Calculated properties

[PBE] HfPtSi2 (space group Pmc21) (remark: doubtful: it includes the strain energy of another functional's geometry): E_f = -0.54 eV per atom
[vdW-DF-cx] In3Se2S (space group Cm), sheet, 1 layer (remark: doubtful: it includes the strain energy of another functional's geometry): E_f = -0.44 eV per atom
[PBEsol] PtPdSi (space group P-62m): E_f = -0.77 eV per atom
[PW91] Ba2 O6 Ti1 Zr1 (space group Fm-3m, no. 225): E_f = -3.47 eV per atom
[MACE-MPA-0 (machine-learned potential)] La4 O12 Si1 Zr2 (space group R-3, no. 148): E_f = -3.44 eV per atom
[PBEsol] Br1 Cl1 P2 Pb2 Sn2 (space group P2/m, no. 10): E_f = -0.39 eV per atom
[SevenNet-l3i5 (machine-learned potential)] Al2 As3 In2 P1 (space group Amm2, no. 38): E_f = -0.38 eV per atom
[PET-OMat-S (machine-learned potential)] Al1 As1 Ga2 N2 (space group Pm, no. 6): E_f = -0.38 eV per atom
[r2SCAN] Al5 As4 Ga1 P2 (space group Cm, no. 8) (remark: doubtful: it includes the strain energy of another functional's geometry): E_f = -0.63 eV per atom
[PBE] C1 N5 Zr6 (space group C2/m, no. 12): E_f = -1.63 eV per atom
[PW91] Sc2Al3GaN6 (space group Cm) (remark: doubtful: it includes the strain energy of another functional's geometry): E_f = -1.19 eV per atom
[MACE-MPA-0+D3(BJ) (machine-learned potential)] Ga1 In1 O6 Sc2 (space group R3, no. 146): E_f = -2.82 eV per atom
[PBE] Al1 As2 In2 P1 (space group Cm, no. 8): E_f = -0.33 eV per atom
[PBE] PdCuSi2Ge2 (space group R3m): E_f = 0.00 eV per atom
[SevenNet-0+D3(BJ) (machine-learned potential)] γ-InSe (space group R3m), sheet, 1 layer: E_f = -0.44 eV per atom
[LDA] monoclinic zirconium oxide (remark: doubtful: it includes the strain energy of another functional's geometry): E_f = -3.83 eV per atom [observed: formation enthalpy -258.2 kcal/mol, or -3.732 eV/atom (baddeleyite)]
[r²SCAN+D3(BJ)] Br8 Cd1 Na6 (space group Fm-3m, no. 225) (remark: doubtful: it includes the strain energy of another functional's geometry): E_f = -1.82 eV per atom
[PBE] InGaScAlO6 (space group Cm): E_f = -2.36 eV per atom
[MACE-MPA-0 (machine-learned potential)] O3 S1 Zn4 (space group P-43m, no. 215): E_f = -1.32 eV per atom
[optB88-vdW] Pd1 Rb2 Te2 (space group Immm, no. 71) (remark: doubtful: it includes the strain energy of another functional's geometry): E_f = -0.79 eV per atom
[PBEsol] Ge1 Sn1 (space group F-43m, no. 216) (remark: doubtful: it includes the strain energy of another functional's geometry): E_f = 0.03 eV per atom
[LDA] Al1 In1 O3 (space group Cm, no. 8): E_f = -2.55 eV per atom
[PBE] As2 Ga3 N1 (space group Imm2, no. 44): E_f = -0.22 eV per atom
[PBE] Ge1 Hf1 O8 Sn1 Zr1 (space group Pm, no. 6): E_f = -2.44 eV per atom
[PET-MAD-S 1.6 (machine-learned potential)] S1 Se1 Ta1 (space group P21/m, no. 11), two-dimensional (2D) nanosheet, number of layers: 1 (remark: doubtful: it includes the strain energy of another functional's geometry): E_f = -1.04 eV per atom
[PBE] Hf1 Zr1 (space group P-6m2, no. 187): E_f = 0.00 eV per atom
[PBE] niobium dioxide (NbO2) (space group I41/a, no. 88) (remark: doubtful: it includes the strain energy of another functional's geometry): E_f = -2.49 eV per atom [observed: NbO2 (deformed rutile, I41/a): formation enthalpy -190.4 kcal/mol (298.15 K, third-law analysis of data at 1673-1823 K, H2 reduction equilibrium)]
[MACE-MPA-0 (machine-learned potential)] Cd4 S1 Se3 (space group Pm-3m, no. 221): E_f = -0.49 eV per atom
[PBE] GeBi2Te4 (space group R-3m) (remark: doubtful: it includes the strain energy of another functional's geometry): E_f = -0.19 eV per atom [observed: formation enthalpy -114 kJ/mol]
[PET-OMat-S (machine-learned potential)] NiAs-type IrSn (space group P63/mmc, no. 194): E_f = -0.23 eV per atom
[PBE] Hf1 N3 Ti2 (space group P2/m, no. 10): E_f = -1.67 eV per atom
[PBE] Cr1 Pt1 Te2 (space group P-3m1, no. 164) (remark: doubtful: it includes the strain energy of another functional's geometry): E_f = -0.09 eV per atom